Computed values

Formula & Symmetry & System & Functional & Remark & Enthalpy of formation [eV per atom] \\
\hline
Sn$_{2}$V$_{4}$C$_{3}$Ge$_{3}$ & P3m1 & - & rev-vdW-DF2 & - & 0.54 \\
ZnPbPAs & P3m1 & - & DFT-LDA & - & 0.00 \\
YIn7N8 & Cmmm & - & DFT (PBE) & doubtful: it includes the strain energy of another functional's geometry & -0.12 \\
Sr$_{2}$HfSnO$_{6}$ & C2/m & - & DFT (PBE) & doubtful: it includes the strain energy of another functional's geometry & -2.77 \\
Co$_{3}$Cu$_{3}$Sn$_{2}$ & R3m & - & r2SCAN+rVV10 & doubtful: it includes the strain energy of another functional's geometry & 0.16 \\
Al1 Au1 In2 Sb4 & P$\bar{4}$m2 & - & MACE-MPA-0 (machine-learned potential) & - & -0.07 \\
Pb3HfTi2O9 & P4mm & - & DFT (PBEsol) & - & -2.49 \\
TaNbO$_{5}$ & I4mm & - & r2SCAN+rVV10 & doubtful: it includes the strain energy of another functional's geometry & -2.75 \\
CHf$_{2}$O$_{6}$ & C2 & - & DFT-LDA & doubtful: it includes the strain energy of another functional's geometry & -2.87 \\
VGeSn & Fdd2 & - & PW91 & doubtful: it includes the strain energy of another functional's geometry & 0.09 \\
AuBiBr$_{4}$ & Cmmm & - & SevenNet-0 (machine-learned potential) & doubtful: it includes the strain energy of another functional's geometry & -0.58 \\
Cd3ZnHgSeTe4 & C222 & - & DFT (PBE) & - & -0.42 \\
CuZnTe$_{2}$ & Pmc2$_{1}$ & - & DFT (PBE) & - & -0.22 \\
Ge2BiSbTe5 & P1 & P1 order with 67% unlike pairs & DFT (PBE) & - & -0.10 \\
NiAg$_{4}$ & C2/m & - & DFT (r2SCAN) & doubtful: it includes the strain energy of another functional's geometry & 0.18 \\
HfZr4CN4 & R3m & - & rSCAN & doubtful: it includes the strain energy of another functional's geometry & -1.84 \\
CoNiCu2 & Pmm2 & - & DFT-LDA & doubtful: it includes the strain energy of another functional's geometry & 0.16 \\
CsNaNiF4 & I4mm & - & vdW-DF-cx & doubtful: it includes the strain energy of another functional's geometry & -2.39 \\
Hf2VMoSi4 & Pmmm & - & TPSS & doubtful: it includes the strain energy of another functional's geometry & -0.30 \\
HfGeZr2O8 & P-42m & - & SevenNet-l3i5 (machine-learned potential) & - & -2.97 \\
LuO$_{2}$ & P4/nmm & - & r2SCAN+D4 & doubtful: it includes the strain energy of another functional's geometry & -2.99 \\
Sr2OsGaO6 & Fm-3m & - & DFT (PBEsol) & not the ground state & -2.10 \\
Ni$_{3}$HgC & Pm$\bar{3}$m & - & PET-OMat-S (machine-learned potential) & - & 0.10 \\
Y2Pt2SiTe & R3m & - & LAK & doubtful: it includes the strain energy of another functional's geometry & -1.11 \\